We ran PBEsol on tetragonal O2TeY2 [I4/mmm] (remark: without LO-TO splitting) and found that its maximum zone-center phonon frequency (no LO-TO splitting) is 518 cm^-1.
When cubic Hf2MoPd [Fm-3m] is calculated with PBEsol, the B0 is 178 GPa.
When tetragonal CuInO3SSr2 [P4/nmm] (+1.6% biaxial strain parallel to (001), zero out-of-plane strain) is calculated with HSE06, the mean nearest-neighbor separation is 2.281 angstrom, the smallest first-neighbour distance of indium is 2.084 angstrom and the maximum first-shell In–neighbour separation r_max is 2.109 angstrom.
We ran LDA on inverse perovskite CInTi3 and found that its volume is 14 Å^3/atom.